Simulation summary

With r2SCAN+rVV10, we obtain for O2 on an initially clean (110) surface of InAs (associative (non-dissociative) adsorption at 0.64 nm⁻²) (remark: a bond of the surface opens) a shortest bond length between an O atom of the adsorbate and an In atom of the surface of 2.15 Å, a shortest bond length between an O atom of the adsorbate and an As atom of the surface of 1.86 Å and a maximum change in O–O bond length upon adsorption of 0.295 Å.